SiCl<sub>2</sub> adsorbed on Ru(0001)-(2×2)-O with 0.25 ML O in hcp hollows, molecular adsorption, coverage 0.99 nm⁻² / rev-vdW-DF2 (remark: a bond of the surface opens) / shortest Si_ads–Ru_surf bond distance: 2.33 Å